Compound, Symmetry, Functional, Remark, Enthalpy of mixing ΔH_mix from the Cm end members PbSn2ZnS4 and PbSn2ZnSe4 [meV atom⁻¹]
Pb2Sn4Zn2SeS7, P1, BEEF-vdW, doubtful: it includes the strain energy of another functional's geometry, 0.087
PbSn2ZnSe3S, P1, r2SCAN, doubtful: it includes the strain energy of another functional's geometry, 6.233